With r2SCAN, we obtain for AuGeLiS<sub>2</sub>Se<sub>2</sub>Sr [P1] a hole effective mass m<sub>h</sub>* harmonically averaged over directions of 0.496 m_0, a Hill-averaged shear modulus G<sub>H</sub> of 15.03 GPa, an isotropic Young's modulus in the Voigt–Reuss–Hill (VRH) scheme of 39.30 GPa, a maximum phonon frequency at Γ (simulation cell) of 417.8 cm⁻¹, a ν<sub>H</sub> of 0.307 and a longitudinal wave speed c<sub>L</sub> in a polycrystal of 3.263 km/s.

With AK13, we obtain for Cl<sub>6</sub>HgPb [R-3] an effective mass of electrons of 0.75 m_0.

With r2SCAN+rVV10, we obtain for AuCoCu [P3m1] ((11-20) in-plane biaxial strain of +1%) a total magnetic moment per atom of 0.6 μB per atom.

Calculations on Al<sub>5</sub>Ni<sub>4</sub>Ta [P4/mmm] with SevenNet-0 (machine-learned potential) yield an incompressibility of 180 GPa.